Computed values

Calculations on a 2D slab of Hf₂VS₃Se₃ in No. 8 (2 layers) with rVV10 yield a work function of 5.8 eV.
With LDA, we obtain for the intermetallic TiNi₃Zn₂(101̄0) surface in No. 164 (10.6 Å film) a work function of 4.1 eV.
Calculations on the intermetallic YTi₂Co₂(100) surface in No. 139 (12.3 Å film) with GGA-PBEsol yield a work function of 3.8 eV.
With mBEEF, we obtain for the (100) surface of Sr2GaSbP in P21/m (13.9 Å film) a work function of 3.0 eV.
With r²SCAN, we obtain for the double perovskite La₂NiPtO₆(010) surface (8.5 Å film) a work function of 5.3 eV.
With vdW-DF2, we obtain for the (10-10) surface of Fe2Mo in P63/mmc (12.0 Å film) a work function of 4.7 eV.
With HSE, we obtain for the intermetallic Hf₂Co₂In(100) surface in No. 127 (3.5 Å film) a work function of 3.5 eV.
Calculations on the intermetallic CoNi₃(112̄0) surface in No. 187 (7.4 Å film) with HSEsol (remark: doubtful: the cells may be in different spin or electronic states, so their differences needn't come from the stated change) yield a work function of 4.3 eV.
With r²SCAN, we obtain for the (100) surface of La6AgGa in I4/mmm (10.6 Å film) a work function of 2.8 eV.
Calculations on the intermetallic Ag₆Al(112̄0) surface in No. 148 (7.6 Å film) with GGA-PBEsol yield a work function of 4.3 eV.
Calculations on the (100) surface of Ti3Pd7 in C2/m (13.7 Å film) with HSE yield a work function of 3.5 eV.
With GGA-PBEsol, we obtain for the intermetallic RhCo₂Ni(112̄0) surface in No. 156 (7.7 Å film) a work function of 4.6 eV.